DFT results

Within G0W0 with spin-orbit coupling, YAlO<sub>3</sub> (#62) is found to have a theoretical band-gap energy of 8.35 eV.
monoclinic ZnAs<sub>2</sub> was studied in DD-RSH-CAM with spin-orbit coupling, where its theoretical band-gap energy equals 0.93 eV. Experimentally, it has a band gap of 0.92 eV.
Mg<sub>4</sub>Se<sub>3</sub>S (#25) was studied in r²SCAN+rVV10, where its atomic volume equals 25.1 A^3/atom.
Within Meep, on r²SCAN+U with the gap of HSE06, Zn<sub>3</sub>CoFe<sub>8</sub>O<sub>16</sub> (#160) (gap: HSE06, wavelength: 365, period: 100, width: 30, height: 150) is found to have an extinction ratio of the wire-grid polariser at a wavelength of 365 nm of 4.0 dB and a 365 nm transmittance as a wire-grid polarizer of 88 %.
BaIn2Sb4 (Pnma) was studied in r²SCAN+rVV10, where its atomic volume equals 32.6 A^3/atom.
Within DFT (r2SCAN), Y<sub>2</sub>Hf<sub>2</sub>N<sub>3</sub> (#166) is found to have a modulus of elasticity in shear of 128 GPa and a Young's modulus of 310 GPa.
Pr<sub>2</sub>CuFeO<sub>6</sub> (#14) was studied in r²SCAN+U with the gap of HSE06, with independent particles, where its film k at 365 nm equals 0.65 and its film refractive index at 365 nm equals 1.88.
Within DD-r²SCANH with spin-orbit coupling, Cd<sub>3</sub>ZnS<sub>4</sub> (#121) is found to have a theoretical band-gap energy of 2.84 eV.